1. monoclinic HfO2, Ba_{Hf}–V_{O} pair, 3-fold Hf-coordinated O site, mean distance 2.08 Å, total magnetic moment 0 μB for q = -2 and 1 μB for q = -3: HISS (remark: such values missed their lab check) vertical absorption energy for exciting an electron from the defect at charge -3 to the conduction band 1.09 eV
2. clean Al(111) surface, band of the C-C stretch of CH3 bonded to C (mixed with the C-C stretch of C bonded to three C and Ru; the lower in wavenumber of 2 such; one mode per cell) at the reacting site after the step Ru(dmbd)(CO)3 → Ru(dmbd)(CO)2* + CO* (dmbd = 2,3-dimethylbutadiene), 1.1 nm² per periodic cell: r²SCAN+rVV10 (remark: the product may have lower forms) average length of the stretching bonds 1.497 angstrom, Cartesian interatomic force constant along the bond 20.5 eV/Å², assigned motion's contribution to the vibrational band 46 %
3. Si vacancy near the SiO2/4H-SiC interface on the polar faces (model 3), 4H-SiC(0001) Si face against SiO2, interface 1, 5.8 Å into the 4H-SiC, 4 C nearest neighbours: HSE06 (remark: one site in one model; the defect moves or rebonds away from this site; this method missed its lab check) Hubbard U of the defect level, U_eff, with q = -1 as the middle charge state 0.18 eV
4. Mo(CO)6* dissociation into Mo(CO)5* and CO* on Mo(321): harmonic transition-state theory on RPBE//rev-vdW-DF2 log10 k_fwd (s⁻¹) at 200 °C 12.5, log10 k_fwd (s⁻¹) at 300 °C 12.5, log10 k_fwd (s⁻¹) at 400 °C 12.5, log10 of the reverse rate constant in s⁻¹ at 300 °C, per site at unit coverages 4.3
5. HCOOH* → HCOO* + H* step on ruthenium(0001) carrying 1.9 preadsorbed 1,3-cyclohexadiene (chd) molecules per nm², 1.59 nm² cell, chd: 1,3-cyclohexadiene: r²SCAN+rVV10//rev-vdW-DF2 (remark: the same calculation in rev-vdW-DF2 missed its lab check on clean surfaces' barriers) Ea from the adsorbed reactant 0.10 eV, activation energy of the reverse reaction from the separately adsorbed products 1.63 eV
6. α-Al2O3 [#167], Y_{Al}–V_{O} pair, charge -1, spin 1/2, about C1 symmetry, nucleus: O with 4 Al at 1.84 to 2.07 Å, 3.19 Å from the atom with the most spin: HSE06 oxygen-17 hyperfine interaction tensor eigenvalue closest to zero -45.3 MHz, principal component of A(¹⁷O) with the second-largest magnitude -45.4 MHz, ¹⁷O A-tensor eigenvalue of largest magnitude -63.4 MHz, core-polarization contribution to the ¹⁷O isotropic hyperfine coupling constant 4.08 MHz
7. ZB ZnS containing 33.3% cadmium (cation basis), fully relaxed, single Zn32Cd16S48 SQS: HSE06 on r²SCAN+rVV10 geometries (remark: not checked against measurements) valence band offset relative to the wurtzite phase (anion-aligned) -0.01 eV, CBM offset from the wurtzite phase with alignment at the anions -0.08 eV
8. lanthanum-substituted HfO2 in the ferroelectric o-phase (Pca21) with a cation doping level of 12.5%, a compensating vacancy concentration of 3.12% of O sites and sequential dopant filling of adjacent (001) cation layers, no applied stress, Hf28La4O62 model cell, single-domain crystal, axis convention: 1 the longest axis, 3 parallel to P on the fluorite-referenced branch: LDA (remark: not checked against measurements; the polar phase is strongly distorted) piezoelectric strain constant d33 -2.6 pm/V, piezoelectric strain constant d31 0.5 pm/V, piezoelectric strain constant d32 -1.0 pm/V, piezoelectric strain constant d15 -0.6 pm/V, piezoelectric strain constant d24 6.4 pm/V, clamped-film piezoelectric coefficient d33,f along c -2.87 pm/V
9. Mg on Ga's site with added H near the interface of Al2O3 on GaN(0001), Ga-face GaN(0001)/Al2O3, interface no. 1, 3.5 Å on the GaN side: r2SCAN (remark: one site in one model; its depth differs with its charge; not checked against measurements) H BE w.r.t. isolated atom (Fermi level at GaN VB maximum, positive = bound) 3.87 eV, hydrogen binding energy referenced to the isolated atom (Fermi energy at the center of the GaN bandgap, positive if favorable) 2.69 eV, binding energy relative to an isolated H atom with the Fermi level at the conduction band minimum of GaN (positive = bound) 1.50 eV
10. gas-phase insertion MoHCp(CO)3 + SiH2 → Mo(SiH3)Cp(CO)3: ωB97X-D3(BJ) net atomic charge of Mo in the product from Hirshfeld population analysis 0.29 e, net atomic charge of Si in the product from Hirshfeld population analysis 0.13 e
11. InGaZnO4 with an amorphous structure, reaction Zn-O + HCl → Zn-Cl + H-O of one molecule with one Zn-O bond, at one 2.01 Å bond picked as typical, with the attacked Zn bonded to 4 O, and the leaving O to 2 Zn and 2 In at angles of 107°, 118° and 127° to the bond, before the molecule comes: r²SCAN+rVV10 (remark: a learned potential made the glass) Bader charge on the attacked Zn atom 1.27 e, q_Bader(leaving O) -1.28 e
12. single Co adatom on Ir-substituted Cu(111) (Ir in 1/4 of the top layer): r²SCAN+rVV10 (remark: this method missed its lab check on metal adatoms; the added element's arrangement is assumed) adsorption energy relative to the free atom (negative = bound) -3.525 eV
13. α-cristobalite SiO2(101) with 4.9 single silanols per nm², C atom (in C6H17N3Zr; bonded to 3 H and N; one of 5 alike) of the adsorbed product of the step O-Zr(NMe2)3* + H → O-Zr(NMe2)2(NMeCH2)* + H2 (earlier: Zr(NMe2)4 binds at O-H and loses NMe2 as HNMe2), coverage 0.61 per nm²: PBEsol ΔSCF on r²SCAN+rVV10 geometries (remark: its lab check passed, but had no case like this; the product may have lower forms) C 1s BE (vs. E_vac of the adsorbate-free surface, one-point calibration to experiment) 290.76 eV
14. transition state for the gas-phase ligand-exchange reaction GaF3 + SiCl(CH3)3 → GaClF2 + SiF(CH3)3, singlet-state reaction: ωB97X-D3(BJ) abs(ν_imag) 172 cm^-1, overall charge on the first reactant's atoms by Hirshfeld (stockholder) partitioning -0.19 e
15. 4H-SiC (P63mc) at a substitutional Te doping level of 3.8×10²⁰/cm³ (0.781% of C lattice sites), neutral charge state, periodic dopant images, hexagonal site coordinated by 4 Si, cell held at the pristine r2SCAN lattice, point symmetry m (Cs), SOC neglected: LAK on r²SCAN geometries (remark: not checked against measurements; another form is close in energy, and other methods may prefer it) shift on doping of the fourth-lowest level into which the valence band edge splits 0.306 eV, spectral weight of the fourth-lowest level into which the valence band edge splits 14 %
16. CF2 adsorbed on AlN(0001), with three F for every four top Al atoms, coverage 1.00 per nm², reacted: split into C (on Al and N) and 2 × F (on Al), 2 C-F bonds opened: ωB97M-V//r²SCAN+rVV10 (remark: not checked against measurements; the slab has an unscreened polarization field; other products may be lower) energy change on reactive adsorption of the gas-phase molecule (negative if exothermic) -4.77 eV
17. thermal ALD of Ni on Ni(111) from Ni(acac)2, then NH3, doses: 10 Pa for 2 s then 100 Pa for 10 s, with 5 s purges, acac: acetylacetonate: a mean-field microkinetic model on r²SCAN+rVV10//rev-vdW-DF2 (worse than guessing on published processes) (remark: this model missed its lab check; the model has no sink for the precursor's carbon, so any that stays limits growth; saturation is unsure, as dense layers rebuild the surface; self-limited growth, with solid C favoured) net areal density of Ni atoms added per cycle at 300 °C 0.26 atoms/nm²
18. lutetium-doped TiO2 anatase with interstitial hydrogen (1 Lu in place of Ti and 1 H_int in 16 formula units), unstressed, most stable arrangement identified, Pm space group: r²SCAN+rVV10 (remark: not checked against measurements) average bond length at the Ti sites 1.945 angstrom, effective number of neighbours coordinating titanium 5.9, average bond length at the Lu sites 2.128 angstrom, effective number of neighbours coordinating lutetium 5.9, average bond length at the H sites 0.974 angstrom, effective number of neighbours coordinating hydrogen 1
19. 4H-SiC [#186], Mg_{Si}–Ti_{Si} pair, most stable geometry for each charge state: r2SCAN (remark: not checked against measurements) min eig(Pij), elastic dipole tensor, q = -2, EF − E_VBM = 0 (positive for expansion) 14.1 eV, intermediate principal value of the elastic dipole tensor (positive = expansive) for charge state -2, Fermi level at the VBM 19.3 eV, maximum eigenvalue of the elastic dipole tensor Pij for q = -2 and EF = E_VBM (positive = expansive) 22.9 eV
20. gaseous VCl3(NEt2)⁺, singlet, cation of: trichloro(diethylamido)vanadium: PBE0-D3(BJ)//ωB97X-D3(BJ) (remark: the ion is at best metastable) S–T gap E_triplet − E_singlet (without ZPVE) 0.47 eV
21. tetragonal SrTiO3 [I4/mcm], Au on Ti's site, net spin 1 μB at charge -2 and 0 μB at charge -3: DD-r²SCAN + one-dimensional multiphonon theory with HSE06 coupling (remark: one charge is never the lowest (negative U); one vibration describes it poorly; depends on the cell's size; may include a distortion of the host itself; such values missed their lab check badly, and real capture can be far faster) direct nonradiative multiphonon electron capture cross section at T = 300 K, initial charge state -2 1.9e-17 cm²
22. normal Si-Si bond close to the SiO2/Si0.25Ge0.75(001) interface, with the Si0.25Ge0.75 relaxed, 0.7 Å into the Si0.25Ge0.75 from interface 2, total charge 0, reaction: Si-Si + H2O → Si-OH + H-Si: r²SCAN + transition-state theory with a kT/h prefactor (remark: one path at one site in one model; the bonds that change differ from those named; not checked against measurements) log10 k_−1 (k_−1 in s⁻¹, reverse step, ZPE-corrected) at 125 °C -5.8, log10 k_−1 (k_−1 in s⁻¹, reverse step, ZPE-corrected) at 400 °C 2.1
23. bare tetragonal W2N(001), of the β-Mo2N type, ordered monolayer of the thiol C18H38S (R-SH → RS* + ½ H2, R = octadecyl): rev-vdW-DF2 (remark: not checked against measurements; the uncoated surface has a lower, rebuilt form; a small difference, which magnifies errors) ΔE per added molecule (3.64 → 5.46 molecules/nm², ΔE < 0 favorable) -3.4 eV
24. interstitial oxygen close to the interface of amorphous Al2O3 with the (001) face of In2O3 in the bixbyite structure, d = 0.4 Å from interface 2 into a-Al2O3, first shell: 2 Al / 1 In (charge +2), 4 Al (charge -2): HISS (remark: one site in one model; the defect moves or rebonds away from this site; its depth differs with its charge; the same calculation in HSE06 missed its lab check) +1/0 transition level above the VBM of bixbyite In2O3 1.59 eV, 0/-2 transition level above the VBM of bixbyite In2O3 3.01 eV